DFT results

[DFT (r2SCAN)] magnesium aluminum chromium oxide (Mg2AlCr3O8) [R-3m]: ΔEf = -2.79 eV/atom